Calculated properties

compound & system & method & remark & result \\
\hline
amorphous SiO$_2$ with a surface OH density of 4.1 nm⁻² & C atom (in a molecule with no bond to the surface; bonded to H, N and C; one of 2 alike) of intact adsorbed pyridine, surface coverage 0.69 nm⁻² & HSE06 ΔSCF on r2SCAN+rVV10 geometries & its lab check passed, but had no case like this; one small patch, and a learned potential made the glass; the surface is metastable, as it has a lower form & C 1s core-level binding energy (CLBE, from the surface's pre-adsorption vacuum level, aligned to one measured peak) 291.37 eV \\
pristine NiAl (110) facet & C atom (bonded to H, N and C; one of 2 alike) of intact adsorbed pyridine, surface coverage 1.08 nm⁻² & PBEsol ΔSCF on r2SCAN+rVV10 geometries & its lab check passed, but had no case like this & C 1s XPS peak position on a Fermi-referenced binding-energy scale calibrated with one measured line 285.30 eV \\
hydroxylated (0001) slab of wurtzite ZnO (bridging OH: 5.6 nm⁻²) & C atom (in C2H5Zn; bonded to 2 H, C and Zn) of the adsorbed product of the step O-H* + ZnEt2 → O-ZnEt* + C2H6, surface coverage 0.92 nm⁻² & r2SCAN ΔSCF on r2SCAN+rVV10 geometries & its lab check passed, but had no case like this; the slab has an unscreened polarization field; the slab's own field lowers the top's lines by roughly 0.2 eV against the substrate's; the product may have lower forms & C 1s core-level binding energy (CLBE, from the surface's pre-adsorption vacuum level, aligned to one measured peak) 287.17 eV \\
silicon (100) surface in the 2×1 reconstruction with one fluorine atom bonded to each dimer atom & C atom (in C5H5N; bonded to H and 2 C; one of 3 alike) of reacted pyridine (inserted into a surface Si-Si bond), surface coverage 0.85 nm⁻² & PBEsol ΔSCF on r2SCAN+rVV10 geometries & other products may be lower & C 1s core-level binding energy (CLBE, from the surface's pre-adsorption vacuum level, aligned to one measured peak) 290.17 eV \\
hydroxylated monoclinic HfO2(-111), with 2.3 terminal OH and 2.3 bridging OH per nm² & C atom (bonded to 3 H and O) of intact adsorbed MeOH, coverage 0.76 per nm² & r2SCAN ΔSCF on r2SCAN+rVV10 geometries & its lab check passed, but had no case like this & C 1s core-level binding energy (CLBE, from the surface's pre-adsorption vacuum level, aligned to one measured peak) 291.58 eV \\
hydroxylated (0001) surface of α-Al$_2$O$_3$ with a bridging OH density of 15.3 nm⁻² & C atom (in C4H10AlO; bonded to H, O and 2 C) of the adsorbed product of the step O-H* + AlMe2(OiPr) → O-AlMe(OiPr)* + CH4, surface coverage 0.73 nm⁻² & HSE06 ΔSCF on r2SCAN+rVV10 geometries & its lab check passed, but had no case like this; the product may have lower forms & C 1s core-level binding energy (CLBE, from the surface's pre-adsorption vacuum level, aligned to one measured peak) 290.48 eV \\
0.25 ML O(hcp)/Ru(0001)-(2×2) & C atom (bonded to 3 H and C; one of 4 alike) of intact adsorbed SiH3(NiPr2), surface coverage 0.99 nm⁻² & RPBE ΔSCF on r2SCAN+rVV10 geometries & its lab check passed, but had no case like this; at best metastable, as a reacted form is lower; the hole is probably overscreened in this small cell & C 1s XPS peak position on a Fermi-referenced binding-energy scale calibrated with one measured line 284.45 eV \\
Mo(110), with half a layer of O in threefold hollows (2×1) & C atom (bonded to H and 2 N; C-N 1.34 Å) of intact adsorbed 1,2,4-triazole, coverage 0.89 per nm² & RPBE ΔSCF on r2SCAN+rVV10 geometries & its lab check passed, but had no case like this & C 1s XPS peak position on a Fermi-referenced binding-energy scale calibrated with one measured line 285.69 eV \\